First-principles data

formula; system; functional; remark; dTS(Ru–N), reacting atoms [angstrom]; dTS(Ru–C), reacting atoms [angstrom]
NH2/NH-terminated amorphous Si3N4 (4.3 NH2/nm², 4.3 NH/nm²); "reaction Ru(tmm)(CO)3 → Ru(tmm)(CO)2* + CO (Ru(tmm)(CO)3 = tricarbonyl(trimethylenemethane)ruthenium) at a full inhibitor layer of HCOOH (bound by HCOOH + NH2* → CHO2* + NH3; 4.3 per nm²), less one molecule per cell,, 1.16 nm² cell"; r²SCAN+rVV10; "an unconfirmed saddle; one patch of a glass that a learned potential made; the slab has a lower form"; 2.84; 2.71
methylated amorphous SiO2 (a model of SiOCH), with 2.8 Si-CH3 and 1.4 OH per nm²; "reaction [C4H12NSi]* + Ru(acac)2(CO)2 → [C4H12NSi]Ru(acac)2(CO)* + CO (Ru(acac)2(CO)2 = bis(acetylacetonato)dicarbonylruthenium) at a full inhibitor layer of bis(dimethylamino)dimethylsilane (bound by SiMe2(NMe2)2 + H* → SiC4H12N* + C2H7N; 0.7 per nm²), 1.45 nm² cell"; r²SCAN+rVV10; "one patch of a glass that a learned potential made; the slab may have a lower form"; 2.20; 2.57